DFT results

Formula & Case & Functional & Remark & Result \\
\hline
atomic H adsorbed on Ru(0001) precovered with 1.9 (MeCp) per nm² & 1.59 nm² cell & optB88-vdW//rev-vdW-DF2 & the same calculation in rev-vdW-DF2 missed its lab check on clean surfaces & formation energy (against H2(g)) -0.58 eV \\
CH2OH on Cp-precovered Ir(111) (1.9 Cp/nm²) & in-plane cell area 1.61 nm² & optB88-vdW//rev-vdW-DF2 & the same calculation in rev-vdW-DF2 missed its lab check on clean surfaces; the layer has a lower arrangement that the search missed & formation energy (against CH4(g), H2O(g) and H2(g)) 0.87 eV \\